Calculated properties

Q: What does N12 give for tetragonal Pd$_6$TlSb [P4/mmm, No. 123]?
A: The volume is 16.1 Å³/atom.